alpha-potassium nitrate [Pnma, orthorhombic]
functional: r²SCAN
density: 2.16 g/cm³
energy above competing phases: -144 meV/atom
cohesive energy: 3.89 eV/atom
experiment: density 2.11 g/cm³ (saltpeter, 283.8 K), cohesive energy 1804.1 kJ/mol (298 K)

Cs2Tc3Ge3 [P-6m2]
functional: r2SCAN+rVV10
density: 5.83 g/cm³
energy above competing phases: 133 meV/atom
cohesive energy: 4.30 eV/atom
states at Fermi level: 0.83 per eV per atom

Na6SnSb [P3m1, trigonal]
functional: r²SCAN
density: 2.61 g/cm³
energy above competing phases: 33 meV/atom
cohesive energy: 1.90 eV/atom
states at Fermi level: 0.43 per eV per atom

chernovite-(Y) (yttrium arsenate)
functional: r²SCAN
density: 4.81 g/cm³
energy above competing phases: -191 meV/atom
cohesive energy: 5.68 eV/atom
experiment: density 4.866 g/cm³ (chernovite, single crystal, calculated from X-ray cell)